First-principles data

Q: What does PBE give for a $\mathrm{V_{Ta}}^{0}$ center in Ta$_{3}$Sb [Pm$\bar{3}$n] (Sb-rich environment, 32 atoms per supercell)?
A: The formation energy is 2.14 eV.

Task: estimate the SevenNet-l3i5 (machine-learned potential) result for the (100) surface of Co2NiSi6 [Immm] (5.6 Å film).
Answer: surface energy 1.53 J/m²